HSE06 + spin-orbit coupling run on BaHfV2O8 (space group P-3m1), hole carriers finished: highest power factor normalised by the relaxation time at 300 K = 8.0 ×10¹⁰ W/(m K² s), highest power factor normalised by the relaxation time at 600 K = 22 ×10¹⁰ W/(m K² s), highest power factor normalised by the relaxation time at 900 K = 33 ×10¹⁰ W/(m K² s)